Crystal; Space group; Theory; Remark; WAlO4–WInO4 mixing energy (Pmmm endmembers as reference) [meV per atom]
W2AlInO8; Pmmm; PET-OMAD-S (machine-learned potential); doubtful: the cell and its end members may not have kept one structure; 23.77